Simulation summary

- [Ru(CH₄N₂O)(H₂O)₅]3+ cation in aqueous media, octahedral, doublet, ligand bound by 1 carbonyl O; ligand, in any protonation state: urea: B3LYP-D4/C-PCM with no outer waters bond length from Ru to the ligand's carbonyl O 1.983 Å, length of the shortest Ru–OH₂ bond 2.045 Å, longest Ru–OH2 bond length 2.088 Å